Crystal	Case	Functional	Remark	Fermi contact coupling A_iso of ¹⁷O [MHz]	Smallest-magnitude ¹⁷O A-tensor principal component [MHz]	Principal ¹⁷O hyperfine coupling constant of intermediate magnitude [MHz]	Largest-magnitude principal value of the ¹⁷O hyperfine tensor [MHz]
a-InGaZnO4	O atom (neighbours Ga at 1.81 Å (which has 4 O), In at 2.17 Å (5 O), In at 2.21 Å (6 O); 3.6 Å from the defect) at an O vacancy holding one H (charge 0; as H on metal; the missing O was bonded to 2 In, 1 Ga and 1 Zn; nearest metals In at 1.9 Å, In at 2.1 Å, Zn at 2.2 Å, Ga at 3.3 Å and Ga at 3.4 Å)	HSE06 on r²SCAN geometries	not checked against measurements; a learned potential made the glass; it may ionize in a larger cell; this form is never the stable one in HSE06	-63.2	-51.8	-51.9	-85.8
amorphous Ga-Zn mixed oxide with a molar Ga-to-Zn ratio of 1:1	O atom (neighbours Ga at 1.87 Å (which has 4 O), Ga at 1.89 Å (3 O), Zn at 1.94 Å (4 O); 3.09 Å from the defect) at an O vacancy (charge +1; the missing O was bonded to 2 Ga and 1 Zn; nearest metals Ga at 1.8 Å, Zn at 2.5 Å, Ga at 2.7 Å, Zn at 3.6 Å and Ga at 3.7 Å)	HSE06 on r²SCAN geometries	not checked against measurements; a learned potential made the glass; this form is never the stable one in HSE06	-74.9	-65.5	-66.1	-93.2